When a shorted capacitor of tetragonal (P42/nmc) Hf0.5Zr0.5O2 (100) between Ru(0001) electrodes (8 cation planes thick, ordered alloy, clamped to the polar phase's lattice, pseudocubic indices, fourfold axis in the plane along the polar phase's long axis, hcp Ru strained to fit the film, abrupt single-domain model, at the wider of its two interfaces) is calculated with r2SCAN+rVV10 (remark: not checked against measurements; the electrode is strained by up to 5.9%; the film reconstructed here), the area-normalised count of contacts from film hafnium to electrode ruthenium is 12.6 per nm², the minimum Hf(film)–Ru(electrode) interatomic distance d_min is 3.00 Å and the average length of interfacial contacts between Hf atoms of the film and Ru atoms of the electrode is 3.37 Å.